First-principles data

- rhombohedral Ge7SeTe6 (R3, rhombohedral), neutral Se-on-Te antisite defect (site 1 of 2), 28-atom cell: DFT-LDA calculated maximum gap around the Fermi energy 0.474 eV, calculated E_LUMO − E_HOMO 0.474 eV